First-principles data

crystal, space group, theory, result
ZnNiSm, P-62m, DFT (PBE), mass per unit volume 8.10 g/cm3; energy relative to competing phases -16 meV atom⁻¹; DOS(EF) 0.74 per eV per atom
AgK5O2I2, Pbam, r2SCAN meta-GGA, atomic volume 27.9 Å^3/atom
FeMgF6, P4_2nm, r2SCAN meta-GGA, mass per unit volume 3.31 g/cm3; energy relative to competing phases 41 meV atom⁻¹; cohesive energy of the solid 4.23 eV per atom
U5N4S, R-3m, r2SCAN meta-GGA, atomic volume 15.9 Å^3/atom
Cr5As3, Pnma, r2SCAN+rVV10, calculated E_gap 0.00 eV
Pb2ThO4, I4/mmm, r2SCAN meta-GGA, mass per unit volume 9.16 g/cm3; energy relative to competing phases 33 meV atom⁻¹; cohesive energy of the solid 5.75 eV per atom
InNaO2, R-3m, DFT (PBE), atomic volume 12.9 Å^3/atom
ReSnF8, P4/mmm, r2SCAN+rVV10, mass per unit volume 6.18 g/cm3; cohesive energy of the solid 4.27 eV per atom